First-principles data

1. NbPtCu [P-6m2], (11-20) surface, 10.8 Å film: BEEF-vdW E_vac − E_F 4.8 eV